Computed values

Q: What does r2SCAN+rVV10 give for the band of the bend of CH bonded to two C and Ru (mixed with the C-C stretch of CH bonded to two C and Ru; the 2nd highest in wavenumber of 7 such; 2 modes per cell) at the reacting site after the step RuCp2 → Ru(C5H5)* + C5H5* on Ru(0001) with no preadsorbed species (lateral cell size 1.0 nm²) (remark: such values missed their lab check in r2SCAN+rVV10; the product may have lower forms)?
A: The harmonic wavenumber of the band's lowest mode is 1356 cm-1 and the harmonic wavenumber of the band's highest mode is 1376 cm-1.

Q: What does HSE06//r2SCAN+rVV10 give for the reaction NH2(surface) + HBr(g) → Br(surface) + NH3(g) on Br-for-NH2 exchanged GaN(10-10) at 6.1 per nm², with one NH2 on each top Ga and one H on each top N before the exchange (lateral cell area of 0.99 nm²) (remark: not checked against measurements)?
A: The mean reaction energy (from zero up to this coverage) is -0.85 eV and the mean reaction energy (from 4.1 per nm² up to this coverage) is -0.46 eV.

Task: estimate the r2SCAN+rVV10 result for the reaction ZrCl4 → ZrCl3* + Cl* (dissociative adsorption) on clean α-quartz SiO2(0001) terminated with Si–O–Si bridges (periodic cell with a 1.44 nm² cross section) (remark: charges from the smooth valence density).
Answer: Bader charge of the reacting Si atom at the transition state 3.14 e, Bader charge of the reacting O atom at the transition state -1.48 e, Bader charge of the reacting Zr atom at the transition state 2.46 e and Bader charge of the reacting Cl atom at the transition state -0.71 e

Q: What does r2SCAN with HSE06 band edges give for an iodine atom occupying a selenium lattice site in zinc-blende ZnSe (dopant-favourable growth limit, (Δμ_I, Δμ_Se) = (-1.06, -1.7) eV with respect to the elements) (remark: not checked against measurements)?
A: The formation energy with Fermi level at valence band top (charge +1) is -0.98 eV and the formation energy with Fermi level in mid gap is 0.23 eV.

Task: estimate the r2SCAN result for Sn on Hf's site next to Ta on Hf's site in monoclinic HfO2 (P21/c) (net spin 0 μB at charge +1 and 1 μB at charge 0, in a metastable form at charge 0) (remark: one charge is never the lowest (negative U)).
Answer: mass-weighted displacement ΔQ between the charge states (+1/0) 1.83 amu^½ Å and largest displacement of an atom between the charge states (+1/0) 0.20 Å

Q: What does r2SCAN give for F on O's site next to N on O's site in anatase TiO2 (I41/amd) (charge 0, Cs symmetry, atom: the defect's F, with 3 Ti, 1 O and 1 N as neighbours)?
A: The on-site force constant (stiffest axis, with all other atoms held) is 15.5 eV/Å², the on-site force constant (middle axis, with all other atoms held) is 5.05 eV/Å² and the on-site force constant (softest axis, with all other atoms held) is 2.65 eV/Å².

Q: What does r2SCAN give for an O atom (bonded to 3 Ga; 3.22 Å from the defect) at an O vacancy with one H 2.5 Å away (charge -1; as H on metal; the missing O was bonded to 3 Ga; the metals nearest to the vacant site are Ga at 1.1 Å, Ga at 1.6 Å, Ga at 2.5 Å, Ga at 3.1 Å and Ga at 3.4 Å) in glassy Ga2O3 (remark: not checked against measurements; a learned potential made the glass; metals trap two of the electrons; without the cell's charged background, about 0.2 eV higher per unit of positive charge; with the core hole its sign may differ)?
A: The initial-state O 1s binding-energy shift (relative to its element's mean in the defect-free film) is 0.07 eV and the initial-state O 1s binding-energy shift (relative to the same atom without the defect) is -0.19 eV.

Task: estimate the r2SCAN-D4//ωB97X-D3(BJ) result for the gas-phase ligand exchange Hf(N(CH3)2)3Cp + BH3 → HfH(N(CH3)2)2Cp + BH2N(CH3)2 (remark: not checked against measurements).
Answer: reaction enthalpy at 298 K -82.4 kJ/mol

Q: What does RPBE give for a near-interface Ge dangling bond with three Ge back-bonds at GeO2/Ge(001) (0.9 Å into the Ge from interface 1, total charge 0, reaction: Ge• + HCl → Ge-Cl + H) (remark: one path at one site in one model; an end point may not be fully relaxed; may include a change elsewhere in the stack; not checked against measurements)?
A: The forward barrier is 1.69 eV, the reverse barrier is 0.25 eV and the reaction energy (final less initial state) is 1.43 eV.

Q: What does HSE06 give for a technetium atom occupying a zinc lattice site in zincite (ZnO) (charge +3, spin 1, about C3v symmetry, nucleus: O with 4 Zn at 1.90 to 2.00 Å, 4.36 Å from the atom with the most spin, mean of 6 alike)?
A: The isotropic ¹⁷O hyperfine coupling a is -0.80 MHz, the axial ¹⁷O hyperfine coupling b (A∥ = a + 2b) is -0.35 MHz, the quadrupole coupling eQVzz/h of ¹⁷O is -0.83 MHz, the field-gradient asymmetry η is 0.21, the net spin on the atom (in its Voronoi cell) is 0.003 electrons and the net p spin on the atom (in its PAW sphere) is 0.002 electrons.

Q: What does r2SCAN on HSE06 geometries give for a strontium atom occupying an aluminum lattice site in 2H-AlN (charge 0, spin 1/2, about Cs symmetry, nucleus: Al with 4 N at 1.87 to 1.90 Å, 4.48 Å from the atom with the most spin, mean of 2 alike)?
A: The quadrupole coupling eQVzz/h of ²⁷Al is -2.68 MHz and the net spin on the atom (in its Voronoi cell) is 0.005 electrons.

Q: What does r2SCAN give for an O atom (of a hydroxyl; neighbours In at 2.26 Å (which has 6 O), In at 2.30 Å (5 O), In at 2.33 Å (6 O); H at 1.007 Å; 1.01 Å from the defect) at interstitial H (charge +1; as a hydroxyl; nearest metals In at 2.6 Å, In at 2.7 Å, In at 2.8 Å, In at 2.9 Å and In at 3.0 Å) in amorphous InZnO_x (In/Zn = 5/1) (remark: not checked against measurements; a learned potential made the glass; without the cell's charged background, about 0.2 eV higher per unit of positive charge; with the core hole its sign may differ)?
A: The initial-state O 1s binding-energy shift (relative to its element's mean in the defect-free film) is 0.74 eV and the initial-state O 1s binding-energy shift (relative to the same atom without the defect) is 1.16 eV.

Task: estimate the r2SCAN with half a core hole result for an O atom (neighbours Zn at 1.86 Å (which has 4 O), Zn at 1.88 Å (4 O), In at 2.03 Å (4 O)) in amorphous oxide with a metal composition of In:Ga:Zn = 5:1:6 (melt-quench model no. 5, without defects, 1 eV smearing, energy calibration from the experimental ZnO peak position) (remark: such values missed their lab check; a learned potential made the glass).
Answer: onset of the O K-edge absorption (where the cross-section reaches 0.25 Mb) 531.53 eV, centroid of the O K-edge absorption (over 528 to 548 eV) 538.82 eV and peak energy of the O K-edge absorption (the only peak) 537.0 eV

Task: estimate the HSE06 (partly with r2SCAN force constants) + T-matrix and Boltzmann transport result for interstitial Zn in BN (F-43m) (neutral, 1e20 defects/cm³) (remark: the same calculation in r2SCAN missed its lab check; from a small supercell, whose images affect the defect strongly).
Answer: lattice thermal conductivity at 300 K (free paths limited by boundaries to 20 nm) 48.6 W/(m K), lattice thermal conductivity at 300 K (free paths limited by boundaries to 100 nm) 97.4 W/(m K) and lattice thermal conductivity at 300 K (free paths limited by boundaries to 1000 nm) 142 W/(m K)

Task: estimate the PBEsol ΔSCF on r2SCAN+rVV10 geometries result for an O atom (bonded to Mo) of intact adsorbed MoO2Cl2 on bare (111)-oriented palladium surface (surface coverage 0.95 nm⁻²) (remark: not checked against measurements; at best metastable, as a reacted form is lower).
Answer: core-level O 1s binding-energy shift (relative to O bonded to Mo in gaseous MoO2Cl2, after adding the adsorbate-free surface's work function) -3.59 eV

Task: estimate the r2SCAN result for interstitial indium (In(i)) diffusion in cubic TiN (Fm-3m, cubic) (remark: not checked against measurements).
Answer: migration barrier (in all three dimensions) 1.55 eV, solution energy at the highest saddle (against bulk In) 16.12 eV, energy of the true interstitial above the lowest form, where it takes a host atom's site 1.11 eV and migration barrier as a true interstitial, never resting on a host atom's site 0.44 eV